Simulation summary

compound	system	method	remark	result
reaction Ru(tmm)(CO)3* + O* → Ru(tmm)(CO)2* + CO2* on Ru(10-15) precovered with 8.9 O per nm²	1.69 nm² cell, tmm: trimethylenemethane	harmonic transition-state theory on RPBE//rev-vdW-DF2	the layer rearranges into a higher form than its reference, and a lower one may exist; an adsorbed state may be short-lived; the layer rearranges into a lower form than its reference; the layer has a lower arrangement that the search missed; the barrier may be far too high, as the path may not begin at the reactant's lowest pose; the search may have missed a lower arrangement of the layer; the barrier may be too low, as DFT didn't follow the whole path; DFT didn't follow the whole path; may be too fast, as any rise to the separated fragments isn't counted	log10 k_fwd (s⁻¹ per site, unit coverages) at 200 °C -5.7; log10 k_fwd (s⁻¹ per site, unit coverages) at 300 °C -2.4; log10 k_fwd (s⁻¹ per site, unit coverages) at 400 °C -0.1
bond scission of adsorbed BH3 that gives BH2* and H* on rhodium (100)	-	harmonic transition-state theory on optB88-vdW//rev-vdW-DF2	the same calculation in rev-vdW-DF2 missed its lab check on barriers	log10(k1/s⁻¹), forward step, T = 200 °C 13.0; log10(k1/s⁻¹), forward step, T = 300 °C 13.1; log10(k1/s⁻¹), forward step, T = 400 °C 13.1; common logarithm of the rate constant of the back reaction in s⁻¹ per site, at 300 °C and unit coverages 8.8; base-10 logarithm of the reactive sticking coefficient at 300 °C 0.0
bond scission of adsorbed SiH2Br2 that gives SiH2Br* and Br* on molybdenum (321)	-	harmonic transition-state theory on r2SCAN+rVV10//rev-vdW-DF2	the same calculation in rev-vdW-DF2 missed its lab check on barriers; it probably has a faster way to split; the saddle is mainly another motion than the bond's breaking; further bonds break past the saddle	log10(k1/s⁻¹), forward step, T = 200 °C 12.5; log10(k1/s⁻¹), forward step, T = 300 °C 12.5; log10(k1/s⁻¹), forward step, T = 400 °C 12.5; common logarithm of the rate constant of the back reaction in s⁻¹ per site, at 300 °C and unit coverages -19.3; base-10 logarithm of the reactive sticking coefficient at 300 °C 0.0
CH3CHCH* → CH3CCH* + H* on the Si-terminated Mo5Si3(110) surface	-	harmonic transition-state theory on RPBE//rev-vdW-DF2	-	log10(k1/s⁻¹), forward step, T = 200 °C 5.4; log10(k1/s⁻¹), forward step, T = 300 °C 6.7; log10(k1/s⁻¹), forward step, T = 400 °C 7.6; common logarithm of the rate constant of the back reaction in s⁻¹ per site, at 300 °C and unit coverages 3.5
reaction Ti(C6H6)2* → Ti(C6H6)* + C6H6* on Si-terminated C54-TiSi2(111) precovered with 1.7 C6H6 per nm²	1.82 nm² of surface per periodic cell	harmonic transition-state theory on optB88-vdW//rev-vdW-DF2	the same calculation in rev-vdW-DF2 missed its lab check on clean surfaces' barriers; the path may rise further; only an estimate, as no saddle converged; may be too fast, as any rise to the separated fragments isn't counted	log10(k1/s⁻¹), forward step, T = 200 °C 4.5; log10(k1/s⁻¹), forward step, T = 300 °C 6.1; log10(k1/s⁻¹), forward step, T = 400 °C 7.2
Cu(hfac)(cod)(ads) → Cu(cyclo[CCH2CH2CHCHCH2CH2CH])(hfac)(ads) + H(ads) on Al-terminated θ-CuAl2(001) bearing 3.8 CH3 per square nanometre	1.83 nm² cell, cod: 1,5-cyclooctadiene, hfac: hexafluoroacetylacetonate	harmonic transition-state theory on RPBE//rev-vdW-DF2	the surface itself rearranges; a bond is so stretched that an adsorbate may be little more than its pieces; an adsorbed state may be short-lived; it may split as it lands; the search may have missed a lower arrangement of the layer; the barrier may be too low, as DFT didn't follow the whole path; may be too fast, as any rise to the separated fragments isn't counted	log10(k1/s⁻¹), forward step, T = 200 °C -3.3; log10(k1/s⁻¹), forward step, T = 300 °C -0.6; log10(k1/s⁻¹), forward step, T = 400 °C 1.4
bond scission of adsorbed IrF2 that gives IrF* and F* on iridium (100)	-	harmonic transition-state theory on rev-vdW-DF2	this method missed its lab check on barriers	log10(k1/s⁻¹), forward step, T = 200 °C 11.1; log10(k1/s⁻¹), forward step, T = 300 °C 11.3; log10(k1/s⁻¹), forward step, T = 400 °C 11.5; common logarithm of the rate constant of the back reaction in s⁻¹ per site, at 300 °C and unit coverages 6.0
surface reaction HfI4* + SiH3* → HfI3* + SiH3I* on an Si-terminated (210) slab of HfSi (axes b < c < a)	-	harmonic transition-state theory on rev-vdW-DF2	this method missed its lab check on barriers	log10 k_fwd (s⁻¹ per site, unit coverages) at 200 °C 5.7; log10 k_fwd (s⁻¹ per site, unit coverages) at 300 °C 6.9; log10 k_fwd (s⁻¹ per site, unit coverages) at 400 °C 7.7; common logarithm of the rate constant of the back reaction in s⁻¹ per site, at 300 °C and unit coverages 8.7
the reaction CH3N(CH)CH2* → CH3NCH2* + CH* on Pt(111)	-	harmonic transition-state theory on rev-vdW-DF2	this method missed its lab check on barriers	log10(k1/s⁻¹), forward step, T = 200 °C -0.1; log10(k1/s⁻¹), forward step, T = 300 °C 2.2; log10(k1/s⁻¹), forward step, T = 400 °C 3.8; common logarithm of the rate constant of the back reaction in s⁻¹ per site, at 300 °C and unit coverages 1.0
reaction RhCl(CO)2* → Rh(CO)2* + Cl* on Si-terminated MnP-type RhSi(011) (axes b < a < c) precovered with 7.6 Cl per nm²	1.58 nm² of surface per periodic cell	harmonic transition-state theory on r2SCAN+rVV10//rev-vdW-DF2	the same calculation in rev-vdW-DF2 missed its lab check on clean surfaces' barriers; the layer rearranges into a higher form than its reference, and a lower one may exist; an adsorbed state may be short-lived; may be too fast, as any rise to the separated fragments isn't counted	log10(k1/s⁻¹), forward step, T = 200 °C 11.6; log10(k1/s⁻¹), forward step, T = 300 °C 11.9; log10(k1/s⁻¹), forward step, T = 400 °C 12.1
CCOH* → CCO* + H* step on the (001) face of Al/Cu-terminated η2-CuAl, indexed with b < c < a	-	harmonic transition-state theory on r2SCAN+rVV10//rev-vdW-DF2	the same calculation in rev-vdW-DF2 missed its lab check on barriers	log10(k1/s⁻¹), forward step, T = 200 °C 6.7; log10(k1/s⁻¹), forward step, T = 300 °C 7.8; log10(k1/s⁻¹), forward step, T = 400 °C 8.6; common logarithm of the rate constant of the back reaction in s⁻¹ per site, at 300 °C and unit coverages 1.8
cleavage of AlH3Br* into AlH2Br* + H* on a D0₂₃ ZrAl3(110) slab terminated by Al	-	harmonic transition-state theory on rev-vdW-DF2	this method missed its lab check on barriers	log10(k1/s⁻¹), forward step, T = 200 °C 12.5; log10(k1/s⁻¹), forward step, T = 300 °C 12.6; log10(k1/s⁻¹), forward step, T = 400 °C 12.7; common logarithm of the rate constant of the back reaction in s⁻¹ per site, at 300 °C and unit coverages 10.1
dissociation of adsorbed SiBr3I into adsorbed SiBr3 and I on Mo/Si-terminated tetragonal MoSi2(110)	-	harmonic transition-state theory on optB88-vdW//rev-vdW-DF2	the same calculation in rev-vdW-DF2 missed its lab check on barriers; the barrier may be too low, as DFT didn't follow the whole path	log10(k1/s⁻¹), forward step, T = 200 °C 9.0; log10(k1/s⁻¹), forward step, T = 300 °C 9.6; log10(k1/s⁻¹), forward step, T = 400 °C 10.0; common logarithm of the rate constant of the back reaction in s⁻¹ per site, at 300 °C and unit coverages 4.4; base-10 logarithm of the reactive sticking coefficient at 300 °C 0.0
surface reaction Co(CO)3(NO)(a) → Co(CO)3(a) + NO(a) on Si-terminated CoSi2(111) with N preadsorbed at 5.4 atoms nm⁻²	1.12 nm² of surface per periodic cell	harmonic transition-state theory on RPBE//rev-vdW-DF2	the surface itself rearranges; the layer rearranges into a higher form than its reference, and a lower one may exist; the layer has a lower arrangement that the search missed; the barrier may be too high, as the path starts above the reactants' lowest state; the saddle has no imaginary mode on a rigid slab; may include a further rebuilding of the surface; the layer is metastable	log10(k1/s⁻¹), forward step, T = 200 °C 1.4; log10(k1/s⁻¹), forward step, T = 300 °C 3.3; log10(k1/s⁻¹), forward step, T = 400 °C 4.6